Calculated properties

r²SCAN (Freysoldt) predicts that threefold vacancy beside Y in HfO2 at Δμ(O) = −3 eV has a thermal depth of the first trapped electron of 1.70 eV, a defect relaxation energy for the first captured electron of 1.02 eV, a U value of the defect of 0.864 eV and a binding energy of 0.759 eV.
r²SCAN (Freysoldt) predicts that fourfold-coordinated vacancy adjacent to Ti and Al in Y$_2$O$_3$ at Δμ(O) = −2 eV has a thermal depth of the first trapped electron of 1.98 eV and a U value of the defect of 0.494 eV.